Simulation summary

4H-SiC (space group P63mc, No. 186), Cl_C-H_i, C(h) site, total magnetization 0 μ_B (q = 0) and 1 μ_B (q = -1) by DFT-r2SCAN (remark: a lower electronic state was found; depends on the cell's size; such values missed their lab check) → relaxation energy (charge 0, from the geometry of charge -1) 0.54 eV, Huang Rhys factor (charge 0, from the geometry of charge -1) 9.9, effective phonon energy (charge 0, along the 0/-1 configuration coordinate) 50 meV, relaxation energy (charge -1, from the geometry of charge 0) 0.47 eV, Huang Rhys factor (charge -1, from the geometry of charge 0) 9.0, effective phonon energy (charge -1, along the 0/-1 configuration coordinate) 46 meV
gas-phase ion-pair formation e⁻ + Ti(GeH3)(NMe2)3 → Ti(GeH3)(NMe2)2⁻ + NMe2⁺ (rearranged) + e⁻ by B2GP-PLYP-D3(BJ)//ωB97X-D3(BJ) (remark: not checked against measurements) → thermochemical threshold energy at 0 K 8.89 eV
alpha-Al2O3, Fe_i defect, ground-state configuration in each charge state by DFT-HSE06 (remark: the spin is unsure; the supercell may bias an open shell's anisotropy; not checked against measurements) → transition level above the valence band top at a hydrostatic volume change of -1.5% (+3/+2) 1.844 eV, transition level above the valence band top at a hydrostatic volume change of +1.5% (+3/+2) 2.006 eV, transition level above the valence band top at -2% biaxial strain in the (001) plane (+3/+2) 1.774 eV, transition level above the valence band top at +2% biaxial strain in the (001) plane (+3/+2) 1.848 eV, transition level above the valence band top at -1% strain under uniaxial stress along [100] (+3/+2) 1.903 eV, transition level above the valence band top at +1% strain under uniaxial stress along [100] (+3/+2) 1.910 eV
CH3I on η2-CuAl(001) with mixed Al/Cu termination (cell axes ordered b < c < a) by optB88-vdW//rev-vdW-DF2 (remark: the same calculation in rev-vdW-DF2 missed its lab check on binding energies) → harmonic free energy of adsorption at 10 Pa (200 °C) 0.43 eV, harmonic free energy of adsorption at 10 Pa (300 °C) 0.65 eV, harmonic free energy of adsorption at 10 Pa (400 °C) 0.85 eV
Si diffusion along the Σ13 (31-40)[0001] symmetric tilt grain boundary in hcp Ru by DFT-r2SCAN (remark: this method missed its lab check) → segregation energy from its most stable site in bulk Ru (negative if bound) -1.45 eV
bare β-Si3N4(0001), C atom (in C2H6N; bonded to 3 H and N; 1.7 Å above the adsorbate-free surface's top heavy atom) of reacted Ti(NMe2)4 (split into C6H18N3Ti (on N and Si) and C2H6N (on Si)), coverage 0.67 per nm² by r2SCAN ΔSCF on r2SCAN+rVV10 geometries (remark: its lab check passed, but had no case like this; the surface is metastable, as it has a lower form; other products may be lower) → core-level C 1s binding energy (from the vacuum level of the adsorbate-free surface, calibrated to one measured line) 290.39 eV
α-cristobalite SiO2(101) with a single-silanol density of 4.9 nm⁻², reaction O-Pd(acac)* + HCOOH → O-Pd(O2CH)* + Hacac (co-reactant's ligand exchange; following O-H* + Pd(acac)2 → O-Pd(acac)* + Hacac; the grafted Pd is bonded to one O and one OH of the surface), 1.63 nm² supercell by HSE06-D3(BJ)//r2SCAN+rVV10 (remark: r2SCAN+rVV10 missed its lab check on barriers) → activation barrier (from the adsorbed state) 1.40 eV, transition-state energy (relative to the separated reactants) 0.52 eV, reverse barrier (from the adsorbed products) 0.01 eV
W (space group Pm-3n, No. 223), vacancy-mediated Y diffusion, substituting for W, as a complex with a vacant W site by PBEsol on r2SCAN geometries (remark: the same calculation in r2SCAN missed its lab check on differences between solutes) → activation energy of diffusion with equilibrium vacancies 5.84 eV, activation energy of diffusion at a fixed vacancy concentration 2.08 eV
a-In-Ga-O (cation ratio In:Ga = 1:5), O atom (neighbours Ga at 1.77 Å (which has 4 O), Ga at 1.82 Å (3 O); 2.96 Å from the defect) at an O vacancy (charge 0; the missing O was bonded to 3 Ga; nearest metals Ga at 1.5 Å, Ga at 1.5 Å, Ga at 3.4 Å, Ga at 3.7 Å and Ga at 3.7 Å) by LAK with a full core hole on r2SCAN geometries (remark: such values missed their lab check; a learned potential made the glass; includes a lasting rearrangement of the glass) → shift of the onset of the O K-edge absorption (relative to the same atom without the defect) -0.51 eV, shift of the centroid of the O K-edge absorption (relative to the same atom without the defect) -0.01 eV
reaction Ni(dmap)2* → Ni(dmap)* + dmap* on Ni/Si-terminated NiSi(010) (axes b < a < c), dmap: 1-dimethylamino-2-propoxide by harmonic transition-state theory on rev-vdW-DF2 (remark: this method missed its lab check on barriers) → log10 of the forward rate constant in s⁻¹ (200 °C) 12.2, log10 of the forward rate constant in s⁻¹ (300 °C) 12.2, log10 of the forward rate constant in s⁻¹ (400 °C) 12.3, log10 of the backward rate constant in s⁻¹ (300 °C, per site at unit coverages) -5.2, log10 of the reaction probability per collision from the gas (300 °C) 0.0
interstitial O near the interface of Al2O3 on cation-terminated In0.5Ga0.5As(001), 0.7 Å into the In0.5Ga0.5As from interface 2, the lower cation-terminated (001) face of In0.5Ga0.5As against Al2O3, bonded to 1 Al + 1 Ga + 1 In at charge 0, bonded to 1 Al + 1 Ga at charge -2, Fermi level at the VBM of In0.5Ga0.5As, against O2 molecules by DFT-HSE06 (remark: one site in one model; the defect moves or rebonds away from this site; not converged with the cell's size; not checked against measurements) → formation energy (charge -2) 0.25 eV
Cu (space group Fm-3m, No. 225), randomly distributed substitutional Zr on Cu sites, mean over directions with stationary atoms, 12.0 defects for every 100 sites of the host lattice by r2SCAN + Kubo-Greenwood on PBEsol geometries → residual resistivity 115 μΩ cm, residual resistivity per defect concentration 9.6 μΩ cm per % of sites
the gas-phase dissociative ionization e⁻ + Zr(NH2)3(NMe2) → Zr(NH2)3 + NMe2⁺ (rearranged) + 2 e⁻ by ωB97M-V//ωB97X-D3(BJ) (remark: not checked against measurements) → thermochemical threshold energy at 0 K 9.48 eV
a-SnO2:H_i, 156-atom model no. 1, E_F = E_CBM, chemical potential from ½H2 by DFT-HSE06 (remark: a learned potential made the glass; not checked against measurements; includes a lasting rearrangement of the glass) → formation energy at the most stable site (charge -1, as a hydroxyl beside two trapped electrons) -0.66 eV
hydroxylated monoclinic-phase ZrO2 (-111), bridging OH site density 4.5 per nm², reaction O-H* + SiH2Cl2 → O-SiH2Cl* + HCl (first ligand exchange), 1.33 nm² surface cell by RPBE//r2SCAN+rVV10 (remark: not checked against measurements) → adsorption energy before reaction (negative if bound) -0.32 eV, reaction energy (from the separated reactants to the separated products) -0.10 eV
amorphous InGaZnO4, O atom (bonded to 1 In, 1 Ga and 1 Zn; 1.76 Å from the defect) at interstitial H (charge +1; as a hydroxyl; nearest metals Ga at 2.3 Å, In at 2.5 Å, Zn at 2.5 Å, In at 2.8 Å and In at 3.4 Å) by DFT-r2SCAN (remark: such values missed their lab check; a learned potential made the glass; includes a lasting rearrangement of the glass) → quadrupole coupling C_Q of ¹⁷O 3.90 MHz, field-gradient asymmetry η 0.68
reaction Rh(acac)(cod)* + O* → Rh(cyclo[CH2CH2CHCHCH2CHCHCH])(acac)* + OH* on Rh(211) precovered with 7.9 O per nm², 1.78 nm² cell, acac: acetylacetonate, cod: 1,5-cyclooctadiene by rev-vdW-DF2 (remark: this method missed its lab check on clean surfaces' barriers; the layer rearranges into a higher form than its reference, and a lower one may exist; the clean surface was searched harder than the layer; it binds differently on the clean surface; the clean surface's cell may differ in width) → energy of the transition state less that on the clean surface, both relative to the gas 2.94 eV
gas-phase dissociation IrCp(CO)(NCMe) → IrCp(NCMe) + CO, NCMe: acetonitrile by B2GP-PLYP-D3(BJ)//ωB97X-D3(BJ) (remark: not checked against measurements) → bond dissociation energy at 0 K 1.86 eV
NiCl2 (10-14), ligand transfer Cl* + HBr → Br* + HCl, which hands Br to a top Ni atom (originally bonded to 5 Cl), 1.44 nm² surface cell by RPBE//r2SCAN+rVV10 (remark: r2SCAN+rVV10 missed its lab check on barriers; the saddle may be that of another motion) → activation barrier (from the adsorbed state) 1.22 eV, transition-state energy (relative to the separated reactants) 1.27 eV, reverse barrier (from the adsorbed products) 0.17 eV
amorphous In-Ga-Zn oxide (In:Ga:Zn = 2:1:3), Ga atom (bonded to 4 O; 3.03 Å from the defect) at an O vacancy (charge 0; the missing O was bonded to 2 In and 1 Zn; nearest metals Zn at 1.3 Å, In at 2.1 Å, In at 2.2 Å, Ga at 2.9 Å and Ga at 3.0 Å) by HSE06 on r2SCAN geometries (remark: such values missed their lab check; a learned potential made the glass; the sign means little, as η is near 1) → quadrupole coupling C_Q of ⁷¹Ga 9.9 MHz
Cu2O (space group Pn-3m, No. 224), Cl_O defect, total spin moment of 1 μB in the 0 charge state and 0 μB in the -1 charge state, with a metastable structure in the 0 charge state by DD-r2SCAN (remark: it has rearranged away from the named sites; one charge is never the lowest (negative U); such values missed their lab check) → relaxation energy (charge 0, from the geometry of charge -1) 0.22 eV, Huang Rhys factor (charge 0, from the geometry of charge -1) 25, effective phonon energy (charge 0, along the 0/-1 configuration coordinate) 7 meV, relaxation energy (charge -1, from the geometry of charge 0) 0.18 eV, Huang Rhys factor (charge -1, from the geometry of charge 0) 26, effective phonon energy (charge -1, along the 0/-1 configuration coordinate) 6 meV
HfZrO4 (space group P-1, No. 2), Be_Hf defect, ordered phase of the alloy by DFT-r2SCAN (remark: this charge state isn't settled) → local moment on the Be atom (charge +1, in its PAW sphere) -0.01 μB
W_Ga-F complex near the a-HfO2/a-InGaZnO4 interface, 2.8 Å into the a-InGaZnO4 from interface 1 by DFT-HSE06 (remark: one site in one model; a lower state of another sort isn't counted; its depth differs with its charge; not checked against measurements) → binding energy (positive if bound) relative to interstitial F 5.0 Å into the amorphous InGaZnO4 (Fermi level at the VBM of amorphous InGaZnO4) 0.70 eV, binding energy (positive if bound) relative to interstitial F 5.0 Å into the amorphous InGaZnO4 (Fermi level at mid-gap of amorphous InGaZnO4) 0.70 eV, binding energy (positive if bound) relative to interstitial F 5.0 Å into the amorphous InGaZnO4 (Fermi level at the CBM of amorphous InGaZnO4) 0.70 eV
Ta2C (space group P-3m1, No. 164), Be_i defect by RPBE on r2SCAN geometries (remark: not checked against measurements) → solution energy (against bulk Be) 1.71 eV
pristine Au(111), band of the antisymmetric deformation of CH3 bonded to N (4 modes per cell) at the reacting site after the step SiMe3(NMe2) → SiMe3* + NMe2*, cell area 1.2 nm² by r2SCAN+rVV10 (remark: such values missed their lab check in r2SCAN+rVV10; the real surface's full reconstruction is left out; the product may have lower forms) → harmonic wavenumber of the band's lowest mode 1420 cm-1, harmonic wavenumber of the band's highest mode 1473 cm-1
atomic Ir adsorbed on Al/Ir-terminated IrAl(110) precovered with 4.9 AlCl per nm², surface cell area 1.02 nm² by optB88-vdW//rev-vdW-DF2 (remark: the same calculation in rev-vdW-DF2 missed its lab check on clean surfaces; the layer rearranges into a higher form than its reference, and a lower one may exist) → formation energy (against Ir(s)) -0.24 eV, change in adsorption energy from the clean surface (positive if weaker) -1.79 eV
amorphous In-Ga-Zn-O (In:Ga:Zn = 1:1:2), Zn atom (bonded to 4 O at 1.94 to 2.08 Å), defect-free, melt-quenched sample 7 by LAK on r2SCAN geometries (remark: such values missed their lab check; a learned potential made the glass) → quadrupole coupling C_Q of ⁶⁷Zn 34.7 MHz
beta-Ga2O3, C_O-Mg_Ga, charge 0, spin 1/2, on the O site with 3 Ga at a mean 1.91 Å and the Ga site with 6 O at a mean 2.00 Å, about C1 symmetry, nucleus: O with 1 C at 1.42 Å and 2 Ga at 1.91 to 2.17 Å, 1.42 Å from the atom with the most spin by PBEsol on HSE06 geometries → isotropic ¹⁷O hyperfine coupling a -7.41 MHz, axial ¹⁷O hyperfine coupling b (A∥ = a + 2b) -24.0 MHz, quadrupole coupling eQVzz/h of ¹⁷O -6.89 MHz, net spin on the atom (in its Voronoi cell) 0.140 electrons
CF2 on unterminated Si(111)-(2×2) adatom/rest-atom surface, coverage 0.65 per nm², reacted: split into CF (on Si) and F (on Si), 1 C-F bond opened by RPBE-D3//r2SCAN+rVV10 (remark: the same calculation in r2SCAN+rVV10 missed its lab check; other products may be lower) → reactive adsorption energy from the gas (negative if exothermic) -3.40 eV
aqueous [WO3(C2H4O2)(H2O)]²⁻, distorted octahedral, singlet, ligand bound by 2 alcohol O; ligand, in any protonation state: ethylene glycol by B3LYP-D4/C-PCM with no outer waters → shortest bond length from W to the ligand's alcohol O 2.066 Å, longest bond length from W to the ligand's alcohol O 2.081 Å, shortest bond length from W to oxo 1.775 Å, longest bond length from W to oxo 1.800 Å, bond length from W to water 2.715 Å
(100) surface of Si0.5Ge0.5 in the 2×1 reconstruction with one H at each end of every dimer, etch step (*Si)Ge(OH)3 + H2O(g) + H2O(g) → *SiH + Ge(OH)4(g) + H2O(g) (H2O breaking the last Ge-Si back bond, with a second H2O as the proton's relay; once the site has reacted with 2 H2O), initial d(Ge-O) = 1.78, 1.79, 1.80 Å and d(Ge-Si) = 2.40 Å at the reacting Ge, 2.40 Å bond broken, cell area 1.22 nm² by rev-vdW-DF2//r2SCAN+rVV10 (remark: not checked against measurements; one random arrangement of the alloy) → co-adsorption energy of both molecules before reaction (negative if bound) -0.95 eV
Mo (space group Im-3m, No. 229), (100) cleavage through a layer of substitutional Pb on Mo sites, Γ_Pb = 2.52 nm⁻² (1 per 4 primitive 2D cells), cell charge q = 0, cleaved between atomic planes spaced by 1.58 Å by RPBE on rescaled r2SCAN geometries (remark: the same calculation in r2SCAN missed its lab check; may be of another magnetic state) → change in the relaxed work of separation per Pb atom (its segregation energy from the crystal to the new surface, negative if it embrittles) -4.19 eV, relative change in the relaxed work of separation (from the pure crystal's) -27.9 %